DFT results

We ran HSE06-D3(BJ)//r²SCAN+rVV10 on the etch step *TiF2 + HCl(g) → *TiF2-Cl + H (on 1 F) (HCl splitting its H-Cl bond) on fluorinated anatase TiO2(101), with 5.2 terminal F and 5.2 bridging F per nm² (in-plane cell area of 1.16 nm²) (remark: not checked against measurements) and found that its adsorption energy before reaction (negative if bound) is -0.23 eV and its energy of the same dissociation (from the separated reactants to its lowest product found, which may be bonded otherwise than in the equation) is 0.90 eV. When an O atom (neighbours Ga at 1.82 Å (which has 5 O), In at 2.04 Å (6 O), In at 2.13 Å (6 O)) in amorphous indium-gallium oxide (1:1 In:Ga) (defect-free melt-quenched model 2, after rearrangement to a lower-energy configuration, 1 eV broadening, energies calibrated against the measured peak of ZnO) is calculated with r²SCAN with a full core hole (remark: such values missed their lab check; a learned potential made the glass), the onset of the O K-edge absorption (where the cross-section reaches 0.25 Mb) is 532.14 eV, the centroid of the O K-edge absorption (over 528 to 548 eV) is 538.52 eV, the peak energy of the O K-edge absorption (1st of 3 peaks) is 534.6 eV, the peak energy of the O K-edge absorption (2nd of 3 peaks) is 538.3 eV and the peak energy of the O K-edge absorption (3rd of 3 peaks) is 544.1 eV. When tricarbonyl(trimethylenemethane)ruthenium adsorbed on a full inhibitor layer of trimethoxy(propyl)silane (bound by Si(nPr)(OMe)3 → SiC5H13O2* + CH2O* + ½ H2; 2.0 per nm²), less one molecule per cell, on clean W(110) (supercell area of 1.48 nm²) is calculated with transition-state theory on r²SCAN+rVV10 (remark: not checked against measurements; the adsorbed molecule has taken so much charge that it has all but reacted; the reference layer relaxed to a lower form; with estimated vibrations), the Arrhenius activation energy of molecular desorption (250 °C) is 4.78 eV, the log10 of the prefactor of molecular desorption in s⁻¹ (250 °C) is 20.3, the log10 of the rate constant of molecular desorption in s⁻¹ (150 °C) is -36.7, the log10 of the rate constant of molecular desorption in s⁻¹ (250 °C) is -25.7 and the log10 of the rate constant of molecular desorption in s⁻¹ (350 °C) is -18.4. We ran r²SCAN+rVV10 on SrTiO3 (perovskite, 4 f.u. cell, 1 Ba in place of Sr) ((001) film at +2% biaxial strain, space group Pmm2, pseudocubic axes a ≤ b) (remark: not checked against measurements; functionals give different space groups; for one orientation of the dopants; the cell is polar, so this may be a frozen ferroelectric's response; omits the quantum motion that keeps real SrTiO3 non-polar; includes local shifts around the defects) and found that its ionic polarization from formal charges is 25.8 μC/cm². We ran RPA+rSE@PBEsol//r²SCAN+rVV10 on HfCl4 adsorbed on bare GaAs(110) (coverage 0.74 per nm², intact) (remark: not checked against measurements) and found that its adsorption energy (negative if bound) is -1.32 eV. When the removal of one surface atom as Ge(g) on clean Ge(100) p(2×2) with asymmetric dimers (cell area 1.28 nm²) is calculated with r²SCAN+rVV10 (remark: not checked against measurements; an upper bound), the removal energy (at the easiest site found, with any ligands taken from the surface) is 5.17 eV. When SiCl3F* on Si-terminated t-WSi2(112) is calculated with RPBE//rev-vdW-DF2 (remark: the same calculation in rev-vdW-DF2 missed its lab check), the adsorption energy (negative if bound) is 0.22 eV and the formation energy (against HF(g), SiH4(g), HCl(g) and H2(g)) is -2.99 eV. When an S atom (bonded to H and C, and to Co of the surface) of intact adsorbed MeSH on clean CoSi2(111) with the surface stacking sequence Si/Co/Si (surface coverage 0.91 nm⁻²) is calculated with r²SCAN on r²SCAN+rVV10 geometries, the Bader charge of S (ground state) is 0.03 e, the Bader charge of S (with the core hole, counting its charge) is -0.14 e and the adsorbate's gain of Bader electrons with the core hole (which overstates the charge transfer) is 0.66. We ran DFT (r2SCAN) on Mg-substituted polar orthorhombic Hf0.5Zr0.5O2 with Mg on 6.25% of cation sites and 3.12% of the O sites vacant to compensate it ((001) film, biaxial strain ε = -2%, one quasi-random cation arrangement in a Hf15Zr15Mg2O62 cell) (remark: not checked against measurements) and found that its mean static permittivity (at fixed strain) is 23.3, its static permittivity normal to the film (at fixed strain) is 27.9, its mean optical permittivity is 4.74, its static permittivity along the long axis a (at fixed strain) is 19.4, its static permittivity along b (at fixed strain) is 22.7 and its static permittivity along the polar axis c (at fixed strain) is 27.9. We ran HSE06 ΔSCF on an Al atom (bonded to 4 O at 1.79 to 1.84 Å; 2.2 Å from the defect's centre; 4.6 Å into the amorphous Al2O3 from the interface) at an O vacancy (charge +2; 4.5 Å into the amorphous Al2O3 from the interface) in a stack of overlayer of Al2O3 on (001)-oriented In0.5Ga0.5As terminated by cations (remark: atoms' shifts narrowly missed their lab check; one small model of the interface; the alloy is an ordered stand-in; the frozen core made Al's shifts 12% off in test molecules) and found that its core-level Al 2p binding-energy shift (relative to the mean line inside the amorphous Al2O3 without the defect) is 1.50 eV. We ran LAK on r²SCAN geometries on an In atom (neighbours O at 2.03, 2.09, 2.10, 2.15 and 2.24 Å; nearest metal In at 3.21 Å; 5.12 Å from the defect) at an O vacancy (charge +1; the missing O was bonded to 4 In; nearest metals In at 2.0 Å, In at 2.3 Å, In at 2.6 Å, In at 3.4 Å and In at 3.9 Å) in amorphous indium-gallium oxide (3:1 In:Ga) (remark: a learned potential made the glass; it may ionize in a larger cell; this form is never the stable one in HSE06) and found that its net s spin on the atom (in its PAW sphere) is 0.003 electrons, its net p spin on the atom (in its PAW sphere) is 0.002 electrons and its net d spin on the atom (in its PAW sphere) is 0.001 electrons. We ran ωB97M-V/SMD//B3LYP-D4 on the second intermediate in the aqueous cleavage of the Si-Si bond of Si(GeH3)2(OH)-SiH3 (a cluster model of SiGe) by OH⁻ (3 further explicit waters, etchant at 1 mol/L, associative path; at this point: with the bond broken and a new group on the center) and found that its intrinsic atomic orbital charge on the central Si is 1.12 e and its intrinsic atomic orbital charge on the leaving Si is -0.25 e. We ran r²SCAN+rVV10 on the ligand transfer F* + AlCl(CH3)2 → Cl* + AlF(CH3)2, which hands Cl to a top Al atom (originally bonded to 2 O and 2 F) on amorphous Al2O3 film surface carrying 7.2 fluorine atoms per nm² (cell area 1.11 nm²) (remark: this method missed its lab check on barriers; a higher saddle may lie on the way; one patch of a glass that a learned potential made; the surface is metastable, as it has a lower form) and found that its activation barrier (from the adsorbed state) is 0.80 eV, its transition-state energy (relative to the separated reactants) is -1.18 eV, its reverse barrier (from the adsorbed products) is 0.07 eV and its overall barrier (largest rise from any state to a later one, desorption included) is 2.00 eV. When an In atom (with a share of the trapped electrons; neighbours O at 2.03, 2.14, 2.29 and 2.37 Å; nearest metal In at 2.76 Å; 2.09 Å from the defect) at an O vacancy (charge 0; the missing O was bonded to 2 In and 2 Zn; nearest metals In at 2.1 Å, In at 2.1 Å, Zn at 2.5 Å, Zn at 2.6 Å and Ga at 3.7 Å) in reduced-density amorphous InGaZnO4 (ρ = 5.24 g cm⁻³) is calculated with DFT (r2SCAN) (remark: not checked against measurements; a learned potential made the glass; includes a lasting rearrangement of the glass; with the core hole its sign may differ), the initial-state In 1s binding-energy shift (relative to its element's mean in the defect-free film) is 0.70 eV and the initial-state In 1s binding-energy shift (relative to the same atom without the defect) is -0.41 eV. We ran r²SCAN with half a core hole on an O atom (neighbours Zn at 1.96 Å (which has 4 O), In at 2.04 Å (5 O), In at 2.15 Å (5 O), In at 2.41 Å (6 O)) in amorphous oxide with a metal composition of In:Ga:Zn = 5:1:3 (quenched structure 4, no defects, broadening of 1 eV, energy axis shifted so the ZnO peak matches experiment) (remark: such values missed their lab check; a learned potential made the glass) and found that its onset of the O K-edge absorption (where the cross-section reaches 0.25 Mb) is 531.23 eV, its centroid of the O K-edge absorption (over 528 to 548 eV) is 538.48 eV, its peak energy of the O K-edge absorption (1st of 2 peaks) is 534.0 eV and its peak energy of the O K-edge absorption (2nd of 2 peaks) is 539.6 eV. When Al(N(CH3)2) adsorbed on Mo(110) is calculated with r²SCAN+rVV10//rev-vdW-DF2 (remark: the same calculation in rev-vdW-DF2 missed its lab check), the formation energy (against Al(s), CH4(g), NH3(g) and H2(g)) is 0.33 eV.